DFT results

r2SCAN gives LaCrO4(OH) (P21/c) a hole effective mass at 2° from [10−1] of 1.5 m_e and a hole effective mass at 23° from [101] of 4.7 m_e.
r2SCAN+rVV10 gives ZnInAlTe<sub>4</sub> (zinc indium aluminum telluride) (I-4) a hole effective mass in the ab plane of 0.54 m_e and an effective hole mass along the crystallographic c axis of 0.62 m_e.
r2SCAN+rVV10 predicts that Na<sub>4</sub>AgBr<sub>5</sub> (sodium silver bromide) (R-3m) has a hole effective mass in the ab plane of 2.0 m_e.
r2SCAN+rVV10 predicts that NaGeAs3 (P21/m) has an effective hole mass m<sub>h</sub> along the reciprocal axis a* of 0.20 m_e, a m*<sub>h</sub>,b of 1.3 m_e and an effective hole mass along the crystallographic c axis of 1.7 m_e.
r2SCAN+U predicts that olivine LiNiAsO<sub>4</sub> has a hole mass along the a-axis of 6.3 m_e, a m*<sub>h</sub>,b of 7.6 m_e and an effective hole mass along the crystallographic c axis of 36 m_e.
r2SCAN+rVV10 predicts that C<sub>10</sub>H<sub>10</sub>N<sub>4</sub>OS (P-1) has a hole effective mass at 17° from [1−10] of 1.6 m_e and a [110] hole mass of 2.9 m_e.
r2SCAN+rVV10 predicts that NaPaI<sub>4</sub> (sodium protactinium iodide) (C2/m) has a m*<sub>h</sub>,b of 1.7 m_e.
r2SCAN+rVV10 gives TlHoSe<sub>2</sub> (thallium holmium selenide) (R-3m) a hole effective mass in the ab plane of 0.46 m_e and an effective hole mass along the crystallographic c axis of 0.16 m_e.
r2SCAN predicts that MgIn<sub>2</sub>S<sub>4</sub> (magnesium thioindate) (P4<sub>1</sub>22) has a hole effective mass in the ab plane of 1.0 m_e and an effective hole mass along the crystallographic c axis of 1.7 m_e.
r2SCAN predicts that Ag<sub>6</sub>TeO<sub>6</sub> (silver orthotellurate) (R-3) has a hole effective mass in the ab plane of 1.6 m_e and an effective hole mass along the crystallographic c axis of 2.5 m_e.
r2SCAN+rVV10 gives K<sub>2</sub>BaSiTe<sub>4</sub> (I-42m) a hole effective mass in the ab plane of 0.70 m_e and an effective hole mass along the crystallographic c axis of 1.7 m_e.
r2SCAN predicts that NaRhGeO4 (Imma) has a m*<sub>h</sub>,b of 1.9 m_e and a hole mass along the a-axis of 4.0 m_e.
r2SCAN+rVV10 gives C<sub>5</sub>H<sub>8</sub>O<sub>3</sub>S (P-1) a hole effective mass at 2° from the b axis of 5.2 m_e and a hole mass 25° off the bc-plane normal of 13 m_e.
r2SCAN gives Pr<sub>2</sub>MoB<sub>2</sub>O<sub>9</sub> (P-1) an effective mass of holes at 12° to the ac-plane normal of 3.0 m_e and a hole mass along the a-axis of 12 m_e.
r2SCAN+rVV10 predicts that MgRhF<sub>6</sub> (magnesium rhodium fluoride) (C2/m) has a hole effective mass at 9° from [10−1] of 15 m_e, a hole effective mass at 9° from [101] of 19 m_e and a m*<sub>h</sub>,b of 27 m_e.
r2SCAN predicts that Ag2O3 (Fdd2) has a hole mass along the a-axis of 3.4 m_e, an effective hole mass along the crystallographic c axis of 4.7 m_e and a m*<sub>h</sub>,b of 4.7 m_e.
r2SCAN+U gives Li<sub>4</sub>ScCrO<sub>6</sub> (lithium scandium chromium oxide) (C2) a hole mass 13° off the bc-plane normal of 4.6 m_e, a m*<sub>h</sub>,b of 6.3 m_e and a hole mass 13° off the c-axis of 15 m_e.
r2SCAN+rVV10 predicts that SrLaAgTeS<sub>2</sub> (Cmcm) has a hole mass along the a-axis of 0.24 m_e, an effective hole mass along the crystallographic c axis of 1.8 m_e and a m*<sub>h</sub>,b of 12 m_e.
r2SCAN+U+rVV10 predicts that Cs<sub>2</sub>NaCrBr<sub>6</sub> (cesium sodium chromium bromide) (P-3m1) has a hole effective mass in the ab plane of 1.4 m_e and an effective hole mass along the crystallographic c axis of 4.3 m_e.
r2SCAN+rVV10 gives C<sub>20</sub>H<sub>14</sub>Cl<sub>6</sub>Hg<sub>3</sub>N<sub>4</sub> (P-1) a hole effective mass at 2° from [101] of 1.6 m_e, a hole effective mass at 23° from [10−1] of 5.9 m_e and an effective mass of holes at 4° to the ac-plane normal of 39 m_e.
r2SCAN predicts that post-perovskite magnesium metagermanate (Cmcm) has an effective hole mass along the crystallographic c axis of 1.1 m_e, a m*<sub>h</sub>,b of 3.3 m_e and a hole mass along the a-axis of 3.3 m_e.
r2SCAN predicts that K<sub>2</sub>Ag<sub>2</sub>TeO<sub>6</sub> (C2/m) has a hole mass along the a-axis of 4.1 m_e and a m*<sub>h</sub>,b of 5.4 m_e.
r2SCAN gives K<sub>3</sub>Ba<sub>2</sub>PuO<sub>6</sub> (potassium barium plutonium oxide) (C2/m) a m*<sub>h</sub>,b of 4.6 m_e, a hole mass 2° off the bc-plane normal of 10 m_e and a hole mass 2° off the c-axis of 41 m_e.
r2SCAN+rVV10 predicts that C11H11ClO3 (P21) has a m<sub>h</sub> at 28° to [100] of 14 m_e, a [101] hole mass of 18 m_e and a m*<sub>h</sub>,b of 31 m_e.
r2SCAN+rVV10 gives ZnGa2Te2Se2 (P1) a hole effective mass at 18° from [01−1] of 0.20 m_e, a m<sub>h</sub> at 2° to [100] of 0.89 m_e and an effective mass of holes at 18° to the ac-plane normal of 6.3 m_e.
r2SCAN+rVV10 predicts that FrNdSe<sub>2</sub> (francium neodymium selenide) (R-3m) has a hole effective mass in the ab plane of 0.62 m_e and an effective hole mass along the crystallographic c axis of 3.9 m_e.
r2SCAN predicts that Ca6InN5 (P63/mcm) has a hole effective mass in the ab plane of 4.5 m_e and an effective hole mass along the crystallographic c axis of 7.8 m_e.
r2SCAN gives NaH<sub>2</sub>As<sub>3</sub>O<sub>9</sub> (P-1) a hole effective mass at 16° from [111] of 33 m_e.
r2SCAN+rVV10 gives C16H11ClO2 (P-1) a hole effective mass at 3° from [1−10] of 1.7 m_e, a hole mass 12° off the c-axis of 18 m_e and a hole effective mass at 23° from [110] of 25 m_e.
r2SCAN predicts that Rb<sub>2</sub>Mo<sub>2</sub>O<sub>7</sub> (rubidium dimolybdate) (P-1) has a hole effective mass at 18° from [1−1−1] of 6.5 m_e, a hole effective mass at 7° from [110] of 26 m_e and a hole effective mass at 17° from [1−11] of 46 m_e.
r2SCAN+rVV10 gives C<sub>2</sub>H<sub>5</sub>CdN<sub>3</sub>O<sub>5</sub>S (P-1) a hole effective mass at 8° from [1−11] of 8.6 m_e and a hole mass 20° off the bc-plane normal of 25 m_e.
r2SCAN predicts that T-YTaO4 (I41/a) has a hole effective mass in the ab plane of 2.4 m_e and an effective hole mass along the crystallographic c axis of 4.1 m_e.